Simulation summary

Formula, Space group, Theory, Remark, Energy of mixing from AgSb and CuSb in the Cmcm structure [meV/atom]
CuAgSb2, "Pm, monoclinic", r²SCAN-L, doubtful: it includes the strain energy of another functional's geometry, 32.60